DFT results

free-standing HfO2 slab (parent phase: monoclinic P21/c, orientation: (-111), cation layers: 6), 1 Hf of the second cation layer replaced by Mg, with 1 O vacancy, per 44 Å² cell, no adsorbates by PBEsol on r2SCAN+rVV10 geometries (remark: not checked against measurements) => solution energy (taking up rock-salt MgO and giving off monoclinic HfO2) 1.682 eV per Mg, doping-induced shift of the dopant-side vacuum level relative to the far-side vacuum level 0.16 eV